{"formula": "pristine Ru(0001)", "case": "reaction Hf(MeCp)2Me(OMe) → C14H19HfO* + H* (by C-H scission; Hf(MeCp)2Me(OMe) = methoxo(methyl)bis(methylcyclopentadienyl)hafnium) at a full inhibitor layer of ethanol (bound by EtOH → C2H5O* + ½ H2; 5.7 per nm²), 1.57 nm² cell", "xc": "rev-vdW-DF2//r2SCAN+rVV10", "remark": "not checked against measurements", "reaction energy (from the separated reactants to the adsorbed products) [eV]": 0.91}